First-principles data

Compound; Space group; System; Theory; Mean electron mass [electron masses]
C7H3F2N; P21/m; under 1.5 GPa pressure; HSE06+D3; 2.15